K2PrErS4 (space group No. 10) by r2SCAN+rVV10 -> electron density of states mass 1.0 m_e, effective density of conduction states at 300 K 2.6e+19 per cm³, distance to the next conduction band 0.05 eV, hole mass 0.89 m_e, hole density of states mass 1.6 m_e, effective density of valence states at 300 K 4.9e+19 per cm³
CoPdRhS4 (space group Imma) by r2SCAN -> interband ε2 (3 eV) 12, interband ε2 (5 eV) 4.6
C13H11CuN3O6 (space group No. 2) by r2SCAN+rVV10 -> electrons per atom (filled shells, Cu 3d) 9.2, band centre from the valence band top (filled shells, Cu 3d) -2.09 eV, electrons per atom (filled shells, C 2p) 2.5, band centre from the valence band top (filled shells, C 2p) -5.37 eV, electrons per atom (filled shells, O 2p) 4.7, band centre from the valence band top (filled shells, O 2p) -3.84 eV
C4H10Cl4O2W (space group No. 9) by r2SCAN+rVV10 -> shear modulus 5.5 GPa, Young's modulus 14.3 GPa, Poisson ratio 0.30, density 2.66 g/cm³, hydrostatic bulk modulus 11.8 GPa, universal anisotropy index 0.52
Cu5ZnP (space group P4/mmm) by r2SCAN -> interband ε2 (0.5 eV) 39, interband ε2 (0.75 eV) 37, interband ε2 (1 eV) 25, interband ε2 (1.25 eV) 20, interband ε2 (1.5 eV) 18, interband ε2 (2 eV) 9.7
Y4Se3S (space group Pm-3m) by r2SCAN (remark: metallic, and in good metals electrons carry most of the heat) -> bulk over shear modulus 2.26, longitudinal sound speed 5.00 km/s, transverse sound speed 2.64 km/s, mean sound speed 2.95 km/s, Debye temperature 308 K, minimum lattice thermal conductivity 0.70 W/(m K)
Sc6Hf3Zr (space group P21/m) by r2SCAN -> electrons per atom (filled shells, Sc 3d) 1.8, band centre from the Fermi level (filled shells, Sc 3d) -0.97 eV, electrons per atom (filled shells, Hf 5d) 3.2, band centre from the Fermi level (filled shells, Hf 5d) -1.19 eV, electrons per atom (filled shells, Zr 4d) 3.2, band centre from the Fermi level (filled shells, Zr 4d) -1.06 eV
Y2Pt4CuSi3 (space group P-4m2) by r2SCAN -> resistivity times mean free path along worst axis 35.0 ×10⁻¹⁶ Ω m²
Pd6Pt2Bi (space group No. 12) by r2SCAN -> colour CIELAB (L*) 84, colour CIELAB (a*) 1, colour CIELAB (b*) 3, colour CIELAB (C*) 3
Cs2PbNpS4 (space group No. 10) by r2SCAN+rVV10 -> electron mass (along b) 5.1 m_e, electron mass (along c) 18 m_e
Nb4MoRu3 (space group No. 47) by r2SCAN -> interband ε2 (3 eV) 28, interband ε2 (5 eV) 19
Sc2CoCu (space group P4/mmm) by r2SCAN -> mean Bader charge (Sc) 1.45 e, mean Bader charge (Co) -1.55 e, mean Bader charge (Cu) -1.36 e
ZrTa4S8 (space group P63/mmc) by r2SCAN -> permittivity at 633 nm (ε1) 9.2, permittivity at 633 nm (ε2) 9.9
Cr4VTe8 (space group No. 164) by r2SCAN+rVV10 -> sizes of spin moments (with spin-orbit coupling, V) 2.00 μB, sizes of spin moments (with spin-orbit coupling, Te) 0.19 μB, net spin moment (with spin-orbit coupling) 13.56 μB per formula unit
Mg8Zn3Ga2 (space group Cmmm) by r2SCAN -> mean Bader basin volume (Mg) 8.2 Å³, mean Bader basin volume (Zn) 35.8 Å³, mean Bader basin volume (Ga) 47.9 Å³
Mo2RuAl (space group No. 71) by r2SCAN -> reflectance (450 nm) 60 %, reflectance (550 nm) 56 %, reflectance (633 nm) 53 %, reflectance (650 nm) 53 %